DFT results

| crystal | symmetry | case | functional | remark | defect formation energy [eV] |
|---|---|---|---|---|---|
| Ge7Si5 | P3m1, trigonal | neutral Ge vacancy (V_{Ge}) (site 2 of 7), 48-site supercell, μ_Ge at the Ge-rich limit | PBEsol | doubtful | 2.84 |